1. Co3GaNb2 (P63/mmc, No. 194), (10-13)-oriented surface: r2SCAN E_surf 2.46 J/m^2
2. YReB4 (Pbam), (211) surface: r2SCAN+rVV10 E_surf 2.60 J/m^2
3. ZrFeIr (Imma), (001) surface: r2SCAN E_surf 2.41 J/m^2
4. V6MnSi (Pm-3), (201) surface: r2SCAN E_surf 2.78 J/m^2